Simulation summary

uncovered (110) face of tungsten, surface W atom (bonded to 10 W, and to O of the adsorbate; level with the adsorbate-free surface's top heavy atom; one of 2 alike) beside reacted N2O (split into N2 (on W) and O (on W)), coverage 0.88 per nm²; r2SCAN on r2SCAN+rVV10 geometries (remark: other products may be lower); Bader charge on W in the ground state: 0.33 e; final-state Bader charge of W, including the core-hole charge: -0.24 e; full span of initial-state W 4f7/2 XPS shifts within the set of like atoms (highest − lowest): 0.25 eV
2H-tungsten disulfide, defect pair of substitutional nitrogen on the sulfur site and a sulfur-site vacancy, 2H polytype, at the measured lattice, charge +1, atom: W with 1 N at 1.94 Å and 4 S at 2.37 to 2.38 Å, 1.9 Å from the defect; r²SCAN; ground-state Bader charge of W: 1.51 e; Δq_Bader(W) relative to the pristine bulk: 0.13 e
W(110)/monoclinic HfO₂(010)/W(110) with an excess of 5.6 O atoms nm⁻², W atom (bonded to 1 O at 2.17 Å and 10 W at 2.68 to 3.21 Å; bonded to the added O; 4.4 Å into the electrode from the electrode's outer plane) at interstitial O (3.5 Å into the electrode from the electrode's outer plane) in a stack; r²SCAN (remark: one small model of the interface); Bader charge on W in the ground state: 0.19 e
2H-tungsten diselenide, defect pair of substitutional chlorine on the selenium site and substitutional nitrogen on the selenium site, 2H polytype, at the measured lattice, charge 0; r²SCAN; average partial charge from Bader analysis of 3 tungsten atoms 1.8 Å away from the defect center: 1.36 e; average partial charge from Bader analysis of 6 selenium atoms 3.5 Å away from the defect center: -0.56 e; average partial charge from Bader analysis of 4 selenium atoms 3.8 Å away from the defect center: -0.54 e; average partial charge from Bader analysis of 2 selenium atoms 3.9 Å away from the defect center: -0.54 e